Simulation summary

Task: estimate the r2SCAN meta-GGA result for K2ZrH6 (space group P-62m, No. 189).
Answer: heat of formation -0.4 eV per atom

Task: estimate the PET-OMAD-S (machine-learned potential) result for LaBiO2S (space group P3m1, No. 156).
Answer: cell volume per atom 19 Å³ per atom